Task: estimate the r2SCAN+SOC result for Hf₂Ti₂NbN₅ (R-3m) (+1.2% biaxial strain in the (0001) plane).
Answer: theoretical band gap 0.0 eV

Q: What does GW (G0W0@r2SCAN) give for SrYAuS₃ (Cmcm)?
A: The theoretical band gap is 2.6 eV.

Q: What does DFT-HSE06 give for Y₂ZnSnN₄ (Pm)?
A: The theoretical band gap is 1.1 eV.

Task: estimate the DFT-HSE06 result for Hf₂Co₃NiSi₄ (C222).
Answer: theoretical band gap 0.0 eV

Task: estimate the r2SCAN+D3(BJ) result for BSe (boron monoselenide) (R-3m) (at 3 GPa).
Answer: theoretical band gap 1.7 eV

Q: What does DFT-r2SCAN give for BaYMn4P4 (P4/mmm) (at 4.5 GPa)?
A: The theoretical band gap is 0.0 eV.

Task: estimate the HSE06+D3 result for C₆H₁₂Te₂ (P-1).
Answer: theoretical band gap 1.8 eV

Q: What does HSE12s give for AuCu3-type ScPd₃?
A: The theoretical band gap is 0.0 eV.

Task: estimate the DFT-PBEsol result for BaGe2 (P6/mmm).
Answer: theoretical band gap 0.0 eV
Measurements on BaGe2 (orthorhombic, Pnma) find a band gap of 1.0 eV.

Q: What does LDA (VWN) give for InMn₂Rh₃ (P4/mmm) (-0.8% uniaxial strain along [001])?
A: The theoretical band gap is 0.0 eV.

Q: What does RS-DDH give for 3C-SiC (F-43m)?
A: The theoretical band gap is 2.4 eV.
Experimentally, SiC (F-43m) has a band gap of 2.3 eV (β (cubic, 3C)).

Q: What does rMGGAC give for CrB-type yttrium monosilicide (+0.75% shear strain between [001] and [010])?
A: The theoretical band gap is 0.0 eV.
Experimentally, unstrained YSi (Cmcm) has a band gap of 0 eV (metallic, no gap).